amorphous SiO₂ with 4.1 OH/nm², reaction [C2H3O2]* + MoCl5 → Cl* + [C2H3O2]MoCl4 at a full inhibitor layer of acetic acid (bound by AcOH + OH* → C2H3O2* + H2O; 3.4 per nm²), cell footprint 1.45 nm², gas pressure set to 10 Pa by transition-state theory on HSE06-D3(BJ)//r2SCAN+rVV10 (remark: not checked against measurements; from a constrained structure, not a true saddle; one patch of a glass that a learned potential made; the slab has a lower form; with estimated vibrations) → log10 of the net rate per site in s⁻¹ at 250 °C, ignoring competing reactions -6.8, log10 of the net rate per site in s⁻¹ at 400 °C, ignoring competing reactions -5.4, log10 of the net rate per site in s⁻¹ at 550 °C, ignoring competing reactions -4.5
gaseous FeH2⁻, quartet, anion of: iron dihydride by ωB97X-D3(BJ) → Fe–H distance (center to ligand) 1.680 angstrom, hydrogen–iron–hydrogen angle 180 °
a-In–Ga–Zn–O with cation ratio In:Ga:Zn = 1:1:4, O atom (bonded to 2 Ga and 2 Zn; to 2 Ga and 1 Zn without the defect; 3.41 Å from the defect) at an O vacancy holding two H (charge 0; as two H on metals; the missing O was bonded to 2 Ga and 1 Zn; nearest metals Zn at 1.9 Å, Ga at 1.9 Å, Ga at 2.1 Å, Ga at 3.0 Å and Ga at 3.1 Å) by r2SCAN (remark: such values missed their lab check; a learned potential made the glass; includes a lasting rearrangement of the glass) → ¹⁷O C_Q -3.50 MHz, η (EFG) 0.38
Σ39 (111) twist grain boundary in diamond-cubic Si by HSE06 (remark: not checked against measurements; the cut leaves faces that lie above the crystal's plain ones) → work of separation 2.75 J/m^2
bare Au(111), ordered monolayer of the thiol C12H26S (R-SH → RS* + ½ H2, R = dodecyl), 5.49 molecules per nm², 2 per cell by r2SCAN+rVV10 on rev-vdW-DF2 geometries (remark: not checked against measurements; without the herringbone reconstruction) → surface work function prior to functionalisation 5.28 eV
clean W(110) surface, reaction SiMe2Cl2 → SiC2H6* + Cl* + Cl* (in which further bonds part too; SiMe2Cl2 = dichlorodimethylsilane), 1.13 nm² surface unit cell by r2SCAN+rVV10 (remark: this method missed its lab check on barriers) → activation energy from the adsorbed state 0.39 eV, transition-state energy relative to the separated reactants -0.45 eV
aqueous cleavage of the Ga-N bond of Ga(OH)2(H2O)-NHGa(OH)2(H2O) (a cluster model of GaN) by oxalic acid, 3 added explicit waters, c(etchant) = 1 mol/L, via initial addition of the new group to the metal by PBE0-D3(BJ)/SMD//B3LYP-D4 (remark: this method missed its lab check; in ωB97M-V/SMD it lies below a neighboring minimum, so is no barrier from that side; the vibrations don't confirm a saddle; includes the metal's uptake of water; the metal may hold too few waters; forms with a further bridge, which can be much lower, were left out) → activation free energy from the separated reactants to the first transition state (Ga–O bond formation) at 25 °C -16.8 kJ/mol
a-In–Ga–Zn–O with cation ratio In:Ga:Zn = 1:3:2, O atom (bonded to 3 Ga and 1 Zn at 1.94 to 2.07 Å), quenched sample no. 3, free of defects by HSE06 on r2SCAN geometries (remark: such values missed their lab check; a learned potential made the glass) → ¹⁷O C_Q -2.01 MHz
*SiCl₄ → *SiCl₃ + *Cl on t-MoSi₂(112) (tetragonal phase, Si-terminated) by r2SCAN+rVV10//rev-vdW-DF2 (remark: the same calculation in rev-vdW-DF2 missed its lab check) → activation energy (Ea) relative to the adsorbed reactant state 0.95 eV, energy of the activated complex relative to the reactant in the gas phase 0.53 eV
gaseous SnF2Cl⁺, singlet, cation of: chlorodifluorotin by ωB97X-D3(BJ) → net atomic charge of tin in the Hirshfeld scheme 1.20 e, charge on each fluorine atom by Hirshfeld partitioning -0.16 e, net atomic charge of chlorine in the Hirshfeld scheme 0.12 e
rhombohedral Bi₂Te₃ (R3̄m, #166), interstitial As atom (Asᵢ), under the most favourable growth conditions for the dopant, Δμ_As = 0 eV relative to the elemental phase by r2SCAN+rVV10 with HSE06 band edges (remark: a lower state may be missing; not checked against measurements) → ΔHf (EF = E_VBM + Eg/2) 1.68 eV
aqueous-phase Si–O bond scission in the SiO₂ model cluster Si(OH)₂F-OSiH₃ by H2O with the assistance of F⁻, 3 extra explicit H2O, [etchant] = 1 M, associative pathway by ωB97M-V/SMD//B3LYP-D4 (remark: this method missed its lab check) → reactant complex (RC) electronic energy relative to infinitely separated reactants -65.4 kJ/mol, ΔE‡_el (separated reactants → TS1, Si-O bond formation) -39.0 kJ/mol, relative electronic energy of the first intermediate (adduct, separated reactants = 0) -45.7 kJ/mol, electronic energy of the adduct intermediate IM2 with respect to the separated reactants -39.5 kJ/mol, ΔEel(TS3, Si–O cleavage + H transfer) vs. separated reactants -22.5 kJ/mol, electronic energy of the product complex relative to the isolated reactants -56.3 kJ/mol
a-In–Ga–Zn–O with cation ratio In:Ga:Zn = 10:1:1, O atom (neighbours In at 2.17 Å (which has 6 O), In at 2.23 Å (6 O), In at 2.23 Å (6 O), In at 2.28 Å (5 O)), quenched structure 1, no defects, broadening of 1 eV, energy axis shifted so the ZnO peak matches experiment by r2SCAN with a full core hole (remark: such values missed their lab check; a learned potential made the glass) → oxygen K-edge XAS onset (0.25 Mb cross-section threshold) 531.31 eV, centroid energy of the O K-edge absorption spectrum between 528 and 548 eV 537.92 eV, energy of the 1st of 2 peaks in the oxygen K-edge X-ray absorption spectrum 533.7 eV, O K-edge absorption peak energy (2nd of 2 peaks) 538.3 eV
interstitial C near the interface of SiO2 on 4H-SiC(1-100), 3.9 Å into the 4H-SiC from interface 1, bonded to 1 C + 2 Si at charge +2, bonded to 1 C + 3 Si at charge -2 by HSE06 (remark: one site in one model) → net magnetic moment (spin only) in charge state -2 0.00 Bohr magnetons, closest-neighbor bond length of the C atom, to another C, charge state -2 1.478 angstrom, IAO charge of the C atom, charge state -2 -0.88 e
wurtzite-structure Al₀.₇₅Sc₀.₂₅N with 33.3% of its cation sites occupied by Ga, no applied stress, one SQS realization with cell contents Al₂₀Ga₁₆Sc₁₂N₄₈, uniformly poled (one domain) by r2SCAN+rVV10 (remark: not checked against measurements) → C11 318 GPa, C12 145 GPa, C13 125 GPa, C33 265 GPa, C44 93 GPa
the gas-phase dissociation BCl2(OH) → BCl(OH) + Cl by CCSD(T)//ωB97X-D3(BJ) (remark: not checked against measurements) → bond dissociation energy (BDE) at 0 K 5.11 eV